Computed values

Er3CrS6 (Pnnm), evaluated at temperature T = 300 K by r²SCAN => lattice thermal conductivity along the a axis 1.3 W/m-K, lattice thermal conductivity along [010] 1.7 W/m-K, κL along c 4.9 W/m-K
Ga2VO4 (Imma), at 600 K by r2SCAN+U => lattice thermal conductivity along the a axis 10 W/m-K, lattice thermal conductivity along [010] 10 W/m-K, κL along c 11 W/m-K
Ba2LaSbO6 (R-3), evaluated at temperature T = 300 K by r²SCAN => lattice thermal conductivity along the a axis 1.1 W/m-K, lattice thermal conductivity along [010] 1.1 W/m-K, κL along c 1.2 W/m-K
Ca2RhTiO6 (P21/c), evaluated at temperature T = 600 K by r²SCAN => lattice thermal conductivity along the a axis 3.1 W/m-K, lattice thermal conductivity along [010] 3.2 W/m-K, κL along c 3.5 W/m-K
BeP2 (C2/c), evaluated at temperature T = 600 K by r²SCAN => lattice thermal conductivity 34 W/m-K, lattice thermal conductivity without isotope scattering 34 W/m-K, κL at 100 nm grain size 15 W/m-K, lattice component of thermal diffusivity 14 mm²/s, isochoric volumetric heat capacity 2.40 MJ/(m³ K), Cv-weighted anharmonic phonon linewidth as % of frequency 0.63
CuAsO4 (C2/m), evaluated at temperature T = 600 K by r2SCAN+rVV10 => lattice thermal conductivity along the a axis 5.0 W/m-K, lattice thermal conductivity along [010] 43 W/m-K, κL along c 14 W/m-K
BiRuO4 (C2/c), at 300 K by r²SCAN => lattice thermal conductivity 5.2 W/m-K, lattice thermal conductivity without isotope scattering 5.2 W/m-K, κL at 100 nm grain size 3.8 W/m-K, lattice component of thermal diffusivity 2.0 mm²/s, isochoric volumetric heat capacity 2.62 MJ/(m³ K), Cv-weighted anharmonic phonon linewidth as % of frequency 2.1
FeSbSe (P21/c), at 300 K by r²SCAN => lattice thermal conductivity along the a axis 16 W/m-K, lattice thermal conductivity along [010] 15 W/m-K, κL along c 16 W/m-K